DFT results

With PBE0-D3(BJ)//ωB97X-D3(BJ), we obtain for the gas-phase reaction CH3C(O)OH + SiH(NH2)3 → H2 + Si(NH2)3(OC(O)(CH3)) (second reactant: a molecular model of a hydride on nitride; surface modeled: silicon nitride) (remark: not checked against measurements) an activation enthalpy at 298 K (from separated reactants, singlet path) of 61.2 kJ/mol. Calculations on the gas-phase reaction ZrCl3(NEtMe) → ZrCl3(NHMe) + C2H4 with CCSD(T)//PBE0-D3(BJ) (remark: not checked against measurements) yield an activation enthalpy at 298 K (one step) of 309.2 kJ/mol. Calculations on the HfF3 + HF abstraction channel of the gas-phase H + HfF4 reaction with r2SCAN-D4//ωB97X-D3(BJ) (remark: the same calculation in ωB97M-V missed its lab check on activation energies; the saddle lies below the separated products; strong spin-orbit coupling is left out) yield an activation enthalpy at 298 K (from separated reactants, doublet path) of 75.8 kJ/mol. With ωB97M-V//ωB97X-D3(BJ), we obtain for the gas-phase reaction H2O + cyclo[OSiH2OSiH2OSiH2OSiH2] → HOSiH2OSiH2OSiH2OSiH2OH (second reactant: a molecular model of a siloxane ring of four Si; surface modeled: silica) (remark: not checked against measurements) an activation enthalpy at 298 K (from separated reactants, singlet path) of 103.4 kJ/mol. With PBE0-D3(BJ), we obtain for the gas-phase reaction Co(iPr-amd)2 → Co(iPr-amd)(CH3) + CH3CH(CH3)NCNCH(CH3)CH3 (iPr-amd: N,N'-diisopropylacetamidinate) (remark: the same calculation in ωB97M-V missed its lab check on main-group barriers; the saddle lies below the separated products; a bond opens before this saddle, over an unknown barrier) an activation enthalpy at 298 K (one step) of 229.4 kJ/mol and an activation entropy at 298 K and 1 bar (one step) of 2 J/(mol K). With ωB97M-V//PBE0-D3(BJ), we obtain for the gas-phase reaction InH2Br → InH + HBr (remark: not checked against measurements) an activation enthalpy at 298 K (one step) of 188.5 kJ/mol, a Gibbs energy of activation at 298 K and 1 bar (one step) of 186 kJ/mol, a Gibbs energy of activation at 500 K and 1 bar (one step) of 185 kJ/mol and a Gibbs energy of activation at 700 K and 1 bar (one step) of 184 kJ/mol. Calculations on the gas-phase reaction Ge(NMe2)4 + H2S → Ge(NMe2)3(SH) + HNMe2 with CCSD(T)//PBE0-D3(BJ) (remark: not checked against measurements; the barrier from the reactants' complex may be much higher) yield an activation enthalpy at 298 K (one step, from separated reactants) of 63.3 kJ/mol. With r2SCAN-D4//ωB97X-D3(BJ), we obtain for the gas-phase silylation MoH2Cp2 + SiH4 → MoH2(SiH3)Cp + CpH (remark: not checked against measurements; the saddle lies below the separated products; part of the path wasn't followed, so the barrier may be higher) an activation enthalpy at 298 K (from separated reactants, singlet path) of 151.2 kJ/mol.